First-principles data

At the GGA-PBEsol level, a neutral Au antisite on the Pt site (site 2 of 3) in orthorhombic Mg2Pt5Au (Pbam, #55) (pure-element reservoirs, 32-atom supercell) shows an E_f of 0.12 eV. According to mBEEF, the neutral In vacancy (site 1 of 6) in monoclinic In2NP (Cm, #8) (pure-element reservoirs, 36-atom supercell) (remark: doubtful: it includes the strain energy of another functional's geometry) has an E_f of 3.75 eV. According to GGA-PBEsol, a neutral Hf-on-Ti antisite (next to 4 C and 2 N) in HfTi3C2N2 (P4/mmm) (32-atom cell, from the pure elements) has an E_f of -0.02 eV. According to AM05, a neutral H interstitial in cubic MoCr4Pt (F-43m, #216) (pure-element reservoirs, 24-atom supercell) (remark: doubtful: it includes the strain energy of another functional's geometry) has an E_f of 0.27 eV. According to PET-OMAD-S (machine-learned potential), a neutral Mo vacancy in NbMoN2 (Pmma) (32-atom cell, from the pure elements) has an E_f of 1.44 eV. At the r2SCAN+rVV10 level, the neutral Si vacancy in orthorhombic Ni5Si2 (Cccm, #66) (28-atom simulation cell, Si-rich chemical potentials) shows an E_f of 3.22 eV. According to LDA, a neutral Pd-on-Ir antisite (4-fold site) in Y2Ir3PdGa4 (P-4m2) (30-atom cell, from the pure elements) (remark: doubtful: it includes the strain energy of another functional's geometry) has an E_f of -0.35 eV. At the r2SCAN+D3(BJ) level, the neutral N vacancy (site 2 of 3) in monoclinic Ga6N3P2As (Pm, #6) (pure-element reservoirs, 24-atom supercell) shows an E_f of 2.71 eV. According to SevenNet-0+D3(BJ) (machine-learned potential), a neutral Ga vacancy (site 1 of 2) in SrGa4O7 (Pmn21) (48-atom cell, from the pure elements) has an E_f of 8.05 eV. According to HSE06, the neutral Au vacancy (next to 1 Ag, 8 Au and 3 Zr) in monoclinic ZrAu6Ag (C2/m, #12) (pure-element reservoirs, 32-atom supercell) (remark: doubtful: it includes the strain energy of another functional's geometry) has an E_f of 1.13 eV. According to HSE06, the neutral Na vacancy in trigonal Na2ThAs2 (P-3m1, #164) (pure-element reservoirs, 45-atom supercell) (remark: doubtful: it includes the strain energy of another functional's geometry) has an E_f of 2.00 eV. At the SevenNet-0 (machine-learned potential) level, a neutral Mn vacancy in MnCo4In (F-43m) (24-atom cell, from the pure elements) shows an E_f of 1.25 eV. At the GGA-PBEsol level, a neutral W vacancy (next to 6 Se) in W3Se2Te4 (P-6m2) (36-atom cell, from the pure elements) (remark: doubtful: it includes the strain energy of another functional's geometry) shows an E_f of 4.36 eV. According to N12, the neutral S vacancy (site 2 of 3) in hexagonal La3CdAlS7 (P6_3, #173) (pure-element reservoirs, 24-atom supercell) (remark: doubtful: it includes the strain energy of another functional's geometry) has an E_f of 2.55 eV. At the HSE06 level, the neutral Pd vacancy in tetragonal PdCuZn2 (P4/mmm, #123) (pure-element reservoirs, 32-atom supercell) (remark: doubtful: it includes the strain energy of another functional's geometry) shows an E_f of 1.77 eV. At the r²SCAN level, a neutral H interstitial in cubic Sr3AlO (Pm-3m, #221) (pure-element reservoirs, 40-atom supercell) shows an E_f of -0.69 eV. At the GGA-PBEsol level, a neutral native Zn interstitial in orthorhombic ordered Mg0.5Zn0.5O (Pmc2_1, #26) (pure-element reservoirs, 32-atom supercell) shows an E_f of 3.96 eV. At the r²SCAN level, a neutral Ag antisite on the Na site in tetragonal NaAg2PS4 (I-42m, #121) (pure-element reservoirs, 32-atom supercell) shows an E_f of 2.49 eV. At the GGA-PBEsol level, a neutral Ca interstitial in Ca2CoPt3Si4 (P-4m2) (30-atom cell, from the pure elements) shows an E_f of 3.00 eV. At the r2SCAN+D3(BJ) level, a neutral As antisite on the In site (site 1 of 3) in tetragonal In5Al2As7 (I-4m2, #119) (pure-element reservoirs, 28-atom supercell) shows an E_f of 2.13 eV. According to HSE06, the neutral N vacancy (site 3 of 6) in monoclinic Y2Sc3AlN6 (Pm, #6) (pure-element reservoirs, 24-atom supercell) (remark: doubtful: it includes the strain energy of another functional's geometry) has an E_f of 3.68 eV. At the r2SCAN+SOC level, a neutral Pt interstitial in Sr2Pt4Ga3As (C222) (30-atom cell, from the pure elements) (remark: doubtful: it includes the strain energy of another functional's geometry) shows an E_f of 1.14 eV. At the PET-OMat-S (machine-learned potential) level, a neutral Ga antisite on the Ir site (site 1 of 3) in tetragonal ordered IrGa0.2Al0.8 (P4/mmm, #123) (pure-element reservoirs, 40-atom supercell) shows an E_f of 2.78 eV. According to PBEsol+D3, a neutral Ga antisite on the Al site in rhombohedral In2GaAlAs4 (R3m, #160) (pure-element reservoirs, 32-atom supercell) (remark: doubtful: it includes the strain energy of another functional's geometry) has an E_f of 0.26 eV. At the HSE06 level, the neutral N vacancy (next to 1 Ga and 3 Si) in orthorhombic Zn3Ga2Si3N8 (Cmm2, #35) (pure-element reservoirs, 32-atom supercell) (remark: doubtful: it includes the strain energy of another functional's geometry) shows an E_f of 5.52 eV. According to r2SCAN+rVV10, a neutral Cu vacancy (next to 4 Ag and 7 Cu) in Ag2Cu7 (C2/m) (27-atom cell, Ag-rich) has an E_f of 0.95 eV. According to LDA, the neutral S vacancy in rhombohedral CsBiSTe (R3m, #160) (pure-element reservoirs, 28-atom supercell) (remark: doubtful: it includes the strain energy of another functional's geometry) has an E_f of 2.49 eV. At the LDA level, a neutral Ru-on-Sn antisite in ZrRu2Sn (Fm-3m) (32-atom cell, from the pure elements) (remark: doubtful: it includes the strain energy of another functional's geometry) shows an E_f of 3.44 eV. At the r²SCAN level, a neutral native Ca interstitial in monoclinic Ca2BN (C2/m, #12) (pure-element reservoirs, 24-atom supercell) shows an E_f of 3.27 eV. At the LDA level, a neutral W-on-Nb antisite in Nb3W (R-3m) (32-atom cell, Nb-rich) (remark: doubtful: it includes the strain energy of another functional's geometry) shows an E_f of 0.01 eV. According to PBEsol+D3(BJ), a neutral Bi vacancy in BaMg2Bi2 (I4/mmm) (45-atom cell, from the pure elements) (remark: doubtful: it includes the strain energy of another functional's geometry) has an E_f of 2.69 eV. According to PET-MAD-S 1.6 (machine-learned potential), a neutral Mg vacancy in MgPd2Ga (P63/mmc) (32-atom cell, from the pure elements) has an E_f of 2.56 eV.